Computed values

Compound  Space group  System  Theory  Remark  Surface energy [J m⁻²]
FeCo8  I4/mmm  (631) surface  r²SCAN  -  2.75
inverse perovskite Ti3InC  -  (100) surface  r²SCAN  -  1.98
orthorhombic Sr2CdAs2  Cmc21, No. 36  (001) surface  r2SCAN+rVV10  may be polar  0.88
tetragonal ZnSiBi2  I-42d, No. 122  (312) surface  r2SCAN+rVV10  -  0.60
trigonal SrBi2O6  P-31m, No. 162  (2-1-11) surface  r²SCAN  -  0.82
tetragonal Ta2Be  I4/mcm, No. 140  (110) surface  r²SCAN  -  3.15
tetragonal Au8Cd  I4/mmm, No. 139  (301) surface  r²SCAN  -  0.85
tetragonal ScNi2Si2  I4/mmm, No. 139  (112) surface, no spin  r²SCAN  -  1.87
LiAu7Al2  I4/mmm  (105) surface  r²SCAN  -  0.91
hexagonal phosphorus(V) fluoride (PF5)  P63/mmc, No. 194  (11-20) surface  r2SCAN+rVV10  -  0.11
Mg2NiH4  C2/c  (11-1) surface, no spin  r²SCAN  -  0.70
rock-salt ScS  Fm-3m  (100) surface  LDA  -  0.71
trigonal barium zincate (BaZnO2)  P3121, No. 152  (02-21) surface  r²SCAN  -  0.91
φ-Mn3Al10  -  (10-12) surface  r²SCAN  -  1.48
rock-salt lanthanum phosphide  -  (100) surface  r²SCAN  -  0.66
monoclinic C4S2F12  P21/c, No. 14  (10-4) surface  r2SCAN+D4  -  0.11